DFT results

At the SevenNet-l3i5 (machine-learned potential) level, tetragonal ordered Hf0.5Ti0.5O2 (P-4m2) shows a cell volume per atom of 10.7 Å^3/atom.
According to LDA, a two-dimensional crystal of PdNb2S4Se2 has a work function Φ of 5.89 eV.